PBEsol run on AgNCO in R3m (remark: without LO-TO splitting) finished: ω_max(Γ) = 2156 cm⁻¹
r²SCAN run on CaNi5Se6 in #12 finished: V/N = 17.2 Å³/atom
MS2 run on Hf2ZrTiO8 in #12 (remark: doubtful: it includes the strain energy of another functional's geometry) finished: formation energy from the elements = -3.54 eV atom⁻¹
SevenNet-l3i5 (machine-learned potential) run on LaTiNbO6 in #163 finished: C44 = 51.39 GPa, Hill-averaged Poisson ratio = 0.323, longitudinal acoustic velocity (polycrystalline average) = 6.372 km/s, vt (polycrystal) = 3.255 km/s, elastic-constant Debye temperature TD = 452.1 K
SCAN+rVV10 run on TiSnTaTe6 in #156 finished: density of electronic states g(E) within roughly 0.2 eV on either side of the Fermi level = 0.559 states/eV per atom
r²SCAN run on Al3AuO6 in #2, at p = 4 GPa finished: V/N = 9.9 Å³/atom
HSE12 run on MgCdY6Sn4 in #123 finished: theoretical band gap Eg = 0.00 eV
HSE06 run on KIBr6 in #2 finished: theoretical min. direct gap = 2.865 eV
LAK run on Ta3ReS8 in #187, under biaxial strain of +1.5% in the (0001) plane finished: density of electronic states g(E) within roughly 0.4 eV on either side of the Fermi level = 0.569 states/eV per atom
r2SCAN+D3(BJ) run on K2NaNF6 in Fm-3m finished: CBM effective mass = 1.51 m0
PET-OMat-S (machine-learned potential) run on Fe3PtNi4 in C2/m, -4.5% biaxial strain in the (010) plane finished: V/N = 11.0 Å³/atom
HSE06 run on CaZrN2 in #141 finished: theoretical min. direct gap = 0.915 eV, direction-averaged hole mass mh (harmonic mean) = 0.430 m0
revTPSS run on Y2Pt3PdAl2 in #156 finished: density of electronic states g(E) within roughly 0.2 eV on either side of the Fermi level = 0.518 states/eV per atom
PBEsol run on NbRhCu4 in #216 finished: density of electronic states g(E) within roughly 0.2 eV on either side of the Fermi level = 0.314 states/eV per atom
optB88-vdW run on Ta2MoSe4Te2 in #156, (0001)-plane biaxial strain: +4.5%, cell clamped out of plane finished: density of electronic states g(E) within roughly 0.2 eV on either side of the Fermi level = 0.747 states/eV per atom
HSE06 run on 2H-YCuO2, (10-10)-plane biaxial strain: +2.4%, cell clamped out of plane finished: theoretical band gap Eg = 3.91 eV [lab value: unstrained YCuO2 (phase not stated): optical gap 3.5 eV]
MACE-MPA-0 (machine-learned potential) run on NdY2O4Cl in #123 finished: V/N = 18.3 Å³/atom
MACE-MPA-0 (machine-learned potential) run on Co3CuAl2 in #156 finished: lowest zone-centre optic mode frequency (negative when imaginary) = 67.68 cm⁻¹
mBEEF run on MgAu2Ga in #225, under biaxial strain of +2.4% in the (001) plane finished: density of electronic states g(E) within roughly 0.2 eV on either side of the Fermi level = 0.255 states/eV per atom
HSE03 run on Zr2MnSi2 in #12 finished: density of electronic states g(E) within roughly 0.2 eV on either side of the Fermi level = 0.507 states/eV per atom
HSE06 run on CsMg3CdP3 in #25, in the CsMg3CdAs3 lattice finished: theoretical min. direct gap = 2.082 eV
PBEsol run on L11 PtCo in #166 finished: density of electronic states g(E) within roughly 0.2 eV on either side of the Fermi level = 1.010 states/eV per atom, mean Fermi speed = 4.102 10⁵ m/s, spin polarisation near the Fermi level = -64.26 %, maximum local spin moment = 1.930 Bohr magnetons [lab value: PtCo (CuAuI type, P4/mmm): ordered moment 1.6 μB (for Co, atomically ordered)]
TM run on L10 TiRh, -3% [001] uniaxial strain (remark: doubtful) finished: strain energy Es = 2.958 meV atom⁻¹
PBEsol run on PuRhIn in #189 (remark: not the ground state) finished: density of electronic states g(E) within roughly 0.2 eV on either side of the Fermi level = 2.681 states/eV per atom, spin polarisation near the Fermi level = 76.34 %, maximum local spin moment = 4.843 Bohr magnetons